First-principles data

According to r2SCAN, orthorhombic RhPtCuS4 in No. 74 (at 600 K) has a frequency below which heat is carried (50%) of 53 cm-1 and a frequency below which heat is carried (90%) of 98 cm-1.
At the r2SCAN+U level, monoclinic Ru2Fe2Sr8O13 in No. 12 (at 300 K) shows a frequency below which heat is carried (50%) of 63 cm-1 and a frequency below which heat is carried (90%) of 167 cm-1.
At the r2SCAN level, tetragonal PrPS4 in No. 142 (at 600 K) shows a frequency below which heat is carried (50%) of 30 cm-1 and a frequency below which heat is carried (90%) of 62 cm-1.
According to r2SCAN, RbErO2 in R-3m (at 300 K) has a frequency below which heat is carried (50%) of 85 cm-1 and a frequency below which heat is carried (90%) of 156 cm-1.
At the r2SCAN+rVV10 level, orthorhombic MgBa2P2 in No. 36 (at 300 K) shows a frequency below which heat is carried (50%) of 44 cm-1 and a frequency below which heat is carried (90%) of 164 cm-1.
At the r2SCAN+rVV10 level, tetragonal WNi2Se4 in No. 121 (at 300 K) shows a frequency below which heat is carried (50%) of 40 cm-1 and a frequency below which heat is carried (90%) of 94 cm-1.
At the r2SCAN level, MgS in P63mc (at 600 K) shows a frequency below which heat is carried (50%) of 95 cm-1 and a frequency below which heat is carried (90%) of 190 cm-1.
At the r2SCAN level, tetragonal GaAsO4 in No. 109 (at 300 K) shows a frequency below which heat is carried (50%) of 104 cm-1 and a frequency below which heat is carried (90%) of 251 cm-1.